compound & symmetry & theory & result & lab value \\
\hline
tetragonal Hg$_{4}$KF$_{5}$ & I4/mmm & hybrid DFT (HSE06) & calculated E$_{g}$ (direct) 2.79 eV & - \\
RbInH2 & I41/amd & hybrid DFT (HSE06) & calculated E$_{g}$ (direct) 1.07 eV & - \\
rhombohedral PtPb$_{2}$TeO$_{6}$ & R3 & hybrid DFT (HSE06) & calculated E$_{g}$ (direct) 0.90 eV & - \\
AgTi(PO4)2 & C2/m & DFT (r2SCAN) & calculated E$_{g}$ (direct) 0.60 eV & - \\
tetragonal silicon & P4$_{1}$2$_{1}$2 & hybrid DFT (HSE06) & calculated E$_{g}$ (direct) 2.25 eV & Si (Fd-3m): smallest direct gap 3.4 eV (300 K) \\
monoclinic MgSnO$_{4}$H$_{2}$ & P2$_{1}$ & hybrid DFT (HSE06) & calculated E$_{g}$ (direct) 4.45 eV & - \\
orthorhombic LaCa$_{3}$SbTe$_{3}$ & Pmma & hybrid DFT (HSE06) & calculated E$_{g}$ (direct) 0.76 eV & - \\
hexagonal PdBaNaH$_{3}$ & P6$_{3}$/mmc & hybrid DFT (HSE06) & calculated E$_{g}$ (direct) 2.76 eV; calculated density 4.65 g cm⁻³; energy relative to the most stable decomposition products -5 meV per atom & - \\